Computed values

amorphous Si₂N₂O network, one N2 molecule, site of lowest insertion energy in one supercell, nearest atom of the unperturbed glass 2.48 Å from its center, tightest contact N–O 2.48 Å, thermal motion neglected
functional: r2SCAN+rVV10
remark: a learned potential made the glass; for the intact gas, which may also react with the glass
harmonic vibrational frequency of the guest's highest mode with the glass atoms frozen: 2490 cm-1
2nd highest harmonic vibrational wavenumber of the guest in the rigid glass: 270 cm-1
harmonic wavenumber ν̃ of the 3rd highest guest mode in a rigid glass matrix: 230 cm-1
4th highest harmonic vibrational wavenumber of the guest in the rigid glass: 210 cm-1
5th highest harmonic vibrational wavenumber of the guest in the rigid glass: 170 cm-1
6th highest harmonic vibrational wavenumber of the guest in the rigid glass: 140 cm-1

SiI3CH2CHCH2 adsorbed on Co/Si-terminated CoSi(100)
functional: detailed balance with unit sticking on optB88-vdW//rev-vdW-DF2
remark: the same calculation in rev-vdW-DF2 missed its lab check on binding energies
base-10 logarithm of the desorption rate constant in s⁻¹ at 200 °C: -4.6
base-10 logarithm of the desorption rate constant in s⁻¹ at 300 °C: -0.4
base-10 logarithm of the desorption rate constant in s⁻¹ at 400 °C: 2.5

reaction Ru(EtCp)(dmpd)* → Ru(dmpd)* + (EtCp)* on Ru(0001) precovered with 7.5 O per nm², 1.59 nm² cell, dmpd: 2,4-dimethylpentadienyl
functional: harmonic transition-state theory on RPBE//rev-vdW-DF2
remark: any barrier to entering the layer is left out; DFT didn't follow the whole path; may be too fast, as any rise to the separated fragments isn't counted
log10 γ (reaction probability per gas-phase collision with the surface, no blocking by the layer, 300 °C): -23.2

trigonal W₂C in #162, Hᵢ migration
functional: RPBE on rescaled r2SCAN geometries
remark: not checked against measurements; reaching this path from the most stable site may cost more
3D migration energy barrier Em without zero-point correction: 0.91 eV
activation energy for three-dimensional migration including r2SCAN zero-point energy: 1.02 eV

H-covered 4H-SiC(000-1), reaction AlCH3(g) + H* → AlH(CH3)* (insertion in a surface bond) at a surface C atom, 0.98 nm² cell
functional: transition-state theory on ωB97M-V//r2SCAN+rVV10 with a CCSD(T) cluster correction
remark: not checked against measurements
log10 r (r in s⁻¹ per free site), from the gas phase at 1 Torr and 1100 °C: -3.0
log10 r (r in s⁻¹ per free site), from the gas phase at 1 Torr and 1350 °C: -2.0
log10 r (r in s⁻¹ per free site), from the gas phase at 1 Torr and 1600 °C: -1.1

a-InGaZnO₄ cooled at a rate of 270 × 10¹² K/s, O atom (bonded to 3 In and 1 Zn; 2.92 Å from the defect) at an O vacancy (charge 0; the missing O was bonded to 2 In and 2 Zn; nearest metals In at 1.4 Å, Zn at 2.0 Å, Zn at 2.0 Å, Zn at 3.3 Å and Ga at 3.3 Å)
functional: r2SCAN
remark: not checked against measurements; a learned potential made the glass; the structure isn't a minimum in HSE06; includes a lasting rearrangement of the glass; with the core hole its sign may differ
initial-state O 1s core-level binding energy shift relative to the O average in the defect-free film: -0.14 eV
ΔEB(O 1s, initial state) with respect to the same site in the defect-free cell: -0.08 eV

HfZrO4 in Cmmm, interstitial W
functional: DD-RSH-CAM
remark: a lower state may be missing; this method missed its lab check on levels
zero-phonon line (ZPL) for electron capture at q = +5: 3.27 eV
lattice relaxation energy for electron capture by the +5 charge state: 1.09 eV
mean phonon energy of the q → q − 1 electron-capture transition with q = +5: 84 meV
HR factor S, lower limit (e⁻ capture, charge state +5): 13.0
classical activation energy for non-radiative electron capture by a centre of charge +5: 1.09 eV
peak photon energy emitted if electron capture by the +5 charge state is radiative: 2.18 eV

amorphous indium gallium oxide with an atomic In:Ga ratio of 1:5, Ga atom (bonded to 4 O; 3.64 Å from the defect) at an O vacancy (charge 0; the missing O was bonded to 3 Ga; nearest metals Ga at 1.5 Å, Ga at 1.8 Å, Ga at 2.1 Å, Ga at 3.2 Å and Ga at 3.5 Å)
functional: r2SCAN
remark: such values missed their lab check; a learned potential made the glass
gallium-71 quadrupolar coupling C_Q: -19.9 MHz
quadrupolar asymmetry: 0.81